DFT results

perovskite CaNbO$_{3}$, wavelength: 633, thickness: 10 / r2SCAN meta-GGA / reflectance difference between polarizations at 633 nm 35 points / spectrally averaged (400–700 nm) volume-normalised absorption of a small nanosphere in water 6.6 μm² per μm³ / spectrally averaged (700–1350 nm) volume-normalised absorption of a small nanosphere in water 44.1 μm² per μm³ / imaginary part of the interband dielectric function averaged over 800–2500 nm 3.3
anti-B-sesquioxide-type magnesium nitride, bands: hse06, direction: fastest, kelvin: 600, field: 100, length: 50 / ensemble Monte Carlo (on r2SCAN's valleys corrected by HSE06) / maximum of the electron velocity–field curve at 600 K 2.20 10⁷ cm/s / electric field to reach 90% of the maximum electron drift velocity at 600 K 220 kV/cm / electric field at peak electron drift velocity at 600 K 290 kV/cm / (v$_{peak}$ − v$_{d}$(2E_peak))/v$_{peak}$ for electrons at 600 K 34 % / electron drift velocity at 100 kV/cm and 600 K 1.06 10⁷ cm/s / mean electron energy ⟨E⟩ (F = 100 kV/cm, T = 600 K) 0.105 eV
V$_{2}$Zn (space group Fmmm), spin-orbit: if heavy / r2SCAN meta-GGA / logarithmic moment ω$_{log}$ of the Eliashberg spectral function at the r2SCAN level, after any spin-orbit correction 23.7 meV / clean-limit λ$_{L}$ (r2SCAN, SOC-corrected where applicable) 49 nm / clean-limit coherence length (r2SCAN, with any SOC correction) 202 nm / r2SCAN Fermi-surface spread of the superconducting gap Δ$_{k}$, including any spin-orbit correction 56 % / λ × mean-squared phonon energy from r2SCAN (SOC correction included, if any) 345 meV² / pair-breaking current density in the absence of defects 21 MA/cm²
AgMnF6 (space group #2) / r2SCAN+U / atomic volume 12.7 Å³ per atom
KBiTi2O6 (space group Pma2) / r2SCAN, at 0 K, by one route / spontaneous polarization P$_{s}$ 107.2 μC/cm²
PbGaSbO6 (space group P42nm) / r2SCAN meta-GGA / shear modulus of elasticity 85 GPa / elastic modulus (E) 222 GPa
Hf(SO$_{4}$)$_{2}$ (hafnium sulphate) (space group P$\bar{3}$m1) / optB86b-vdW / density ρ 4.27 g/cc / energy relative to competing phases 10 meV per atom
2H-NbS2 (space group P63/mmc) / optB86b-vdW / density ρ 4.58 g/cc / energy relative to competing phases 4 meV per atom / Fermi-level density of states 0.92 per eV per atom [measured: density 4.41 g/cm³ (hexagonal)]